Calculated properties

crystal, space group, case, method, remark, result
germanium (Ge), -, "In_Ge-H_i associate, minimum-energy configuration at every charge state", r²SCAN, -, "relaxation volume in charge state 0 20.9 Å^3; minimum dE_f/dε over defect orientations for biaxial tensile strain in the (001) plane, charge state 0 -125 meV/%; biaxial strain coefficient of the defect formation energy ((001) plane, tensile positive), highest value over all orientations, charge state 0 -116 meV/%; rate of change of the formation energy with uniaxial-stress tensile strain along [110], q = 0, lowest value over orientations -67 meV/%; strain sensitivity of the defect formation energy under [110] uniaxial tensile stress, signed maximum over orientations (q = 0) -56 meV/%"
Fe substituting for Ga near the a-Al2O3/a-InGaZnO4 interface, -, "at a depth of 0.4 Å in amorphous InGaZnO4 from interface 2, 5-fold coordinated by O", TASK, one site in one model; one charge is only metastable; the glass itself may hold the carrier, thermodynamic charge-state transition energy (0/-1) measured from the valence band top of amorphous InGaZnO4 2.92 eV
gallium monoarsenide (GaAs), -, "N_As-S_As associate, charge 0, spin 1/2, about Cs symmetry, nucleus: S with 4 Ga at 2.42 to 2.72 Å, part of the defect, 2.72 Å from the atom with the most spin", PBEsol on HSE06 geometries, this charge is never the stable one; probably depends on the cell's size; the isotropic part lacks core polarization, ³³S Fermi contact hyperfine coupling 55.3 MHz; anisotropic ³³S hyperfine parameter b (A∥ = a + 2b) 1.83 MHz
platinum dialuminide (PtAl2), Fm-3m, "fluorite-type, (001)[110] shear at a fixed pressure of 4 GPa, other stresses relaxed, stresses and strains counted from the 4 GPa hydrostatic state", RPBE, past the first instability in r2SCAN, shear component of the Cauchy stress at an imposed shear strain of 10.5% 4.31 GPa; shear component of the Cauchy stress at an imposed shear strain of 14% 5.40 GPa; shear component of the Cauchy stress at an imposed shear strain of 17.5% 6.02 GPa; shear component of the Cauchy stress at an imposed shear strain of 21% 6.41 GPa; shear component of the Cauchy stress at an imposed shear strain of 24.5% 6.92 GPa; shear component of the Cauchy stress at an imposed shear strain of 28% 7.39 GPa
"Hf0.5Zr0.5O2 (polar orthorhombic, No. 29) doped with Sc and P on 9.38% and 9.38% of the cation sites respectively", -, "0 GPa, one Hf13Zr13Sc3P3O64 quasirandom supercell, spatially uniform +P to −P switching, tetragonal pathway", HSE06 on r2SCAN+rVV10 geometries, not checked against measurements; the tetragonal structure is distorted; the reversed state isn't stable, kinetic barrier to reach the tetragonal polymorph 5.0 meV per formula unit
elementary step Mo(C6H6)2* → Mo(C6H6)* + C6H6* on Mo(110) at an O precoverage of 11.4 nm⁻², -, 1.75 nm² surface supercell, rev-vdW-DF2, "this method puts whole depositions too far uphill; includes a transfer of charge that depends on the cell, and is probably overstated; the layer rearranges into a higher form than its reference, and a lower one may exist; the layer has a lower arrangement that the search missed", "reaction energy E_rxn, non-interacting separate adsorbates -0.94 eV"
4H-SiC, P63mc, "Mg on Si's site next to P on C's site, on the quasi-cubic site of C and the quasi-cubic site of Si, net spin 3 μB at charge +2 and 2 μB at charge +1", HISS, the spin is unsure, configuration-coordinate difference ΔQ between the q = +2 and q = +1 equilibrium geometries 0.97 amu^½ Å; ΔR_max between charge states +2 and +1 0.08 Å
Hf, P63/mmc, Os on Hf's site, r²SCAN, not checked against measurements, solution energy of Os relative to bulk Os 0.25 eV
gas-phase reaction Cu(Me-amd) + CH3 → Cu(CH3NC(CH3)NCH2) + CH4, -, "Me-amd: N,N'-dimethylacetamidinate", transition-state theory with Eckart tunneling on r2SCAN-D4//ωB97X-D3(BJ), "not checked against measurements; overstated, as the saddle lies below the reactants", log10 of the bimolecular rate constant in cm³/(molecule·s) at 100 °C (high-pressure limit) -9.2; log10 of the bimolecular rate constant in cm³/(molecule·s) at 200 °C (high-pressure limit) -9.2; log10 of the bimolecular rate constant in cm³/(molecule·s) at 300 °C (high-pressure limit) -9.1; log10 of the bimolecular rate constant in cm³/(molecule·s) at 400 °C (high-pressure limit) -9.1
non-crystalline In–Ga–Zn oxide with [In]:[Ga]:[Zn] = 1:4:1, -, "O atom (bonded to 3 Ga at 1.81 to 2.12 Å), quenched structure 4, no defects", HSE06 on r2SCAN geometries, such values missed their lab check; a learned potential made the glass, ¹⁷O quadrupolar coupling constant C_Q 3.37 MHz
bare Cu(100) slab, -, "O atom (bonded to C, and to 2 Cu of the surface; one of 2 alike) of intact adsorbed Mo(CO)6, adsorbed at an areal density of 0.99/nm²", r2SCAN+rVV10, "at best metastable, as a reacted form is lower", d_O-C 1.23 Å; d(O–Cu_surf) 2.26 Å; height above the topmost non-hydrogen atom of the adsorbate-free surface 1.8 Å
InGaZnO4, P2/m, "Li on Zn's site next to interstitial F, with its cations ordered, net spin 4 μB at charge +2 and 3 μB at charge +1", DD-r2SCAN, the same atoms are lower as another defect; such values missed their lab check, "ħω_eff, charge state q = +2, along the +2/+1 configuration coordinate 24 meV; relaxation energy in charge state +1, from the equilibrium geometry of charge state +2 1.49 eV; Huang–Rhys factor S for relaxation in charge state +1 from the geometry of charge state +2 44; ħω_eff, charge state q = +1, along the +2/+1 configuration coordinate 30 meV; emission FWHM at 0 K for electron capture in charge state +2 0.53 eV"